Computed values

crystal, space group, case, functional, result
PbPS3, -, two-dimensional structure, DFT-r2SCAN, E_vac − E_CBM 3.86 eV
CdCO3, R-3c, at the lattice parameters of MgCO3, DFT (LDA), calculated lowest direct band-gap energy E_dir 4.346 eV
ScBi2AlO6, R3, -, DFT-PBE, calculated Eg 2.95 eV
CsRbSiBrI5, Imm2, under biaxial strain of +1.6% in the (001) plane, DFT-r2SCAN, average electron effective mass 0.35 m0